Computed values

formula & case & functional & remark & result \\
\hline
C6H6 adsorbed on the N/Ti-terminated TiN(100) surface & - & detailed balance with unit sticking on rev-vdW-DF2 & this method missed its lab check on binding energies & log10 k_des (s⁻¹) at 200 °C 9.1; log10 k_des (s⁻¹) at 300 °C 10.1; log10 k_des (s⁻¹) at 400 °C 10.8 \\
SrTiO3 in its perovskite form & (111) film at -1% biaxial strain, space group P1, pseudocubic axes a ≤ b ≤ c, single domain at 0 K and fixed strain & PBEsol & the same calculation in r2SCAN+rVV10 missed its lab check; functionals disagree on whether it's polar; the soft mode is very sensitive to the pseudopotentials; seems to include a switch that may be irreversible; the cell is polar, so this may be a frozen ferroelectric's response; its symmetry isn't settled; r2SCAN+rVV10 missed a lab check of how strain shifts anatase's soft mode; omits the quantum motion that keeps real SrTiO3 non-polar & polarisation response to a 1 MV/cm field normal to the film, in the more polarisable sense 32.28 μC cm⁻²; energy stored per unit volume at a through-thickness field of 1 MV/cm of the softer polarity 6.05 J/cm³ \\